Formula; Symmetry; Functional; Result
Cs2MnBr5; P4/mmm, no. 123; r2SCAN+U; volume 38.9 Å³/atom
CsMnF4; R-3, no. 148; r2SCAN+U+rVV10; net moment 0.67 μB/atom
HfNbCr4; F-43m, no. 216; r²SCAN; net moment 0.00 μB/atom
GdPd2Pb; Fm-3m; r²SCAN; "shear modulus 17 GPa; Young's modulus 49 GPa"